DFT results

Calculations on I₆PbTlY [No. 149] with BLYP yield a calculated smallest direct gap of 3.103 eV. Calculations on Na2YLiI5Br [P1] with r²SCAN yield a calculated smallest direct gap of 3.901 eV.